Calculated properties

1. hydroxylated m-HfO2(001) with 7.6 bridging OH per nm², reaction O-H* + O-SiH3* → (O)2SiH2* + H2 (later ligand exchange; following O-H* + SiH3(NiPr2) → O-SiH3* + HNiPr2; the grafted Si is bonded to one O of the surface), slab area 1.06 nm² per cell: HSE06-D3(BJ)//r2SCAN+rVV10 (remark: may be largely strain) calculated E_LUMO − E_HOMO of the thin slab after the step (surface states counted, any volatile product removed) 5.55 eV, highest occupied level of the slab relative to the vacuum level after the reaction and removal of any gaseous product -7.47 eV, slab LUMO energy relative to vacuum after the reaction step (any gaseous product removed) -1.92 eV
2. Zr(NEtMe)4 adsorbed on bare C54-TiSi2(001), molecular adsorption, coverage 0.64 nm⁻²: optB88-vdW (remark: the thin slab distorts; the surface is metastable, as it has a lower form) shortest bond from adsorbate N to surface Ti 2.12 Å
3. amorphous In-Ga-Zn oxide (In:Ga:Zn = 2:3:1), O atom (neighbours Ga at 1.84 Å (which has 4 O), Ga at 1.85 Å (4 O), In at 2.25 Å (6 O); 2.57 Å from the defect) at interstitial H (charge -1; as H on metal; nearest metals Ga at 1.5 Å, Ga at 2.4 Å, Ga at 2.8 Å, Ga at 3.1 Å and Ga at 3.3 Å): HSE06 ΔSCF on r2SCAN geometries (remark: not checked against measurements; a learned potential made the glass; usually not the lowest form at this charge; includes a lasting rearrangement of the glass; without the cell's charged background, about 0.2 eV higher per unit of positive charge) O 1s binding energy relative to the average for oxygen in the defect-free film -0.22 eV
4. wurtzite AlN (P63mc), B on Al's site next to Ge on Al's site, charge 0, spin 1/2, about C1 symmetry: HSE (remark: this charge is never the stable one) integrated spin density summed over all Al sites 0.14 electrons, integrated spin density summed over all B sites 0.02 electrons, integrated spin density summed over all Ge sites 0.29 electrons, integrated spin density summed over all N sites 0.55 electrons